According to r²SCAN, Sr3WCr2MnCu2 [P-3m1] has a cell volume per atom of 26.4 A^3/atom.
At the r2SCAN+rVV10 level, SiP2N4S [P3] shows a cell volume per atom of 13.3 A^3/atom.